Simulation summary

We ran r²SCAN+rVV10 on WF6 adsorbed on a full inhibitor layer of acetic acid (bound by AcOH + NH2* → C2H3O2* + NH3; 4.3 per nm²) on non-crystalline Si₃N₄ with 4.3 surface NH₂ and 4.3 surface NH per square nanometer (1.16 nm² periodic slab model) (remark: not checked against measurements; one patch of a glass that a learned potential made; the slab has a lower form) and found that its energy change on adsorption of the intact molecule (negative if bound) is -0.50 eV.
We ran ωB97M-V//ωB97X-D3(BJ) on the gas-phase dissociation Te(NH2)(NEtMe)⁻ → Te(NH2) + NEtMe⁻ (remark: not checked against measurements) and found that its energy change on dissociation at 0 K is 1.52 eV.
We ran ωB97M-V//ωB97X-D3(BJ) on cleavage of the MoF₂Cl–F bond in gas-phase MoF₃Cl (remark: not checked against measurements) and found that its ΔE_diss(0 K) is 4.54 eV.
We ran rev-vdW-DF2 on the O_Nb defect 0.7 Å beneath the Si-terminated (101̄2) surface of NbSi₂ (relaxed O position: off-site) (remark: a host atom moved far off its site; metastable, as the impurity lies lower away from the site) and found that its O height above the topmost atoms of the clean surface is -1.32 Å, its shift of O from its lattice site is 1.39 Å, its distance between O and the closest Si atom is 1.76 Å, its Bader charge on O is -1.63 e and its Δr_max (host atoms) is 1.24 Å.
We ran HSE06 on r²SCAN geometries on an O atom (bonded to 2 In and 1 Zn; 2.50 Å from the defect) at an O vacancy (charge 0; the missing O was bonded to 2 In, 1 Ga and 1 Zn; nearest metals Ga at 1.5 Å, Zn at 1.8 Å, In at 2.0 Å, In at 2.5 Å and Zn at 3.3 Å) in amorphous phase of InGaZnO₄ (3 K/ps quench) (remark: such values missed their lab check; a learned potential made the glass) and found that its oxygen-17 quadrupolar coupling C_Q is 6.11 MHz.
When a single Ag adatom on Pt(111) is calculated with transition-state theory on r²SCAN+rVV10 (remark: this method missed its lab check on barriers; the program warned about an electronic state), the k_hop per path along the easiest direction (T = 25 °C) is 1.2e+10 s⁻¹ and the k_hop per path along the easiest direction (T = 100 °C) is 3.1e+10 s⁻¹.
We ran ωB97M-V//r²SCAN+rVV10 on the reaction O-[C4H12NSi]* + Hf(NMe2)4 → O-Hf(NMe2)3* + [C4H12NSi]NMe2 (Hf(NMe2)4 = tetrakis(dimethylamido)hafnium) at a full inhibitor layer of bis(dimethylamino)dimethylsilane (bound by SiMe2(NMe2)2 + H* → SiC4H12N* + C2H7N; 2.1 per nm²), less one molecule per cell, on amorphous SiO2 with 4.1 OH per nm² (1.45 nm² cell) (remark: not checked against measurements; one patch of a glass that a learned potential made; the reference layer relaxed to a lower form; the slab has a lower form) and found that its saddle-point energy relative to the isolated reactants is 0.51 eV, its activation barrier relative to the adsorbed state is 1.39 eV, its reaction energy with the products still adsorbed, referenced to the separated reactants is -1.14 eV and its energy of the separated products relative to the separated reactants is -0.45 eV.
When polar o-Hf₀.₅Zr₀.₅O₂ with 6.25% of the cations replaced by Ce ((111) film, -2% epitaxial strain, one Hf₁₅Zr₁₅Ce₂O₆₄ SQS supercell) is calculated with r2SCAN (remark: not checked against measurements), the lattice constant a is 5.232 Å, the b-axis lattice parameter is 5.050 Å and the c is 5.082 Å.
We ran LAK + Boltzmann transport with a constant mean free path on YCI (space group C2/m, No. 12) (r2SCAN-relaxed structure, b < a < c) (remark: not checked against measurements; without dispersion, so weakly bound layers or chains may lie too far apart) and found that its Δρ⊥/ρ0 (orbital, averaged over three axes, Bλ = 100 T·nm) is 1.7 %, its Δρ⊥/ρ0 (orbital, averaged over three axes, Bλ = 1000 T·nm) is 56 %, its orbital LMR at B × MFP = 100 T nm (mean of three axes) is 1.1 % and its orbital LMR at B × MFP = 1000 T nm (mean of three axes) is 25 %.
We ran r2SCAN on Mg/O co-doped AlN (4.17% Mg on metal sites, 4.17% O on anion sites) constrained to the flat-layered hexagonal geometry (0 GPa, Al₄₆Mg₂N₄₆O₂ quasirandom supercell, single configuration) (remark: not checked against measurements) and found that its energy relative to the wurtzite phase is 203.8 meV per formula unit.
We ran ωB97M-V//r²SCAN+rVV10 on the ligand transfer F* + SiHCl(CH3)2 → Cl* + SiHF(CH3)2, which hands Cl to a top Hf atom (originally bonded to 5 F and 3 O) on fluorinated (1̄11) surface of monoclinic HfO₂ with 18.3 F atoms per nm² (in-plane supercell area: 1.31 nm2) (remark: r2SCAN+rVV10 missed its lab check on barriers; a lower path may exist; the starting site has a lower form; the surface is metastable, as it has a lower form) and found that its Ea from the adsorbed state is 1.62 eV, its ΔETS (relative to the separated reactants) is 0.96 eV and its reverse activation energy from the adsorbed products is 0.52 eV.
When the gas-phase reaction GeH2Et2 → GeH2Et + Et is calculated with CCSD(T)//PBE0-D3(BJ), the enthalpy of bond dissociation at 298 K is 318.4 kJ/mol.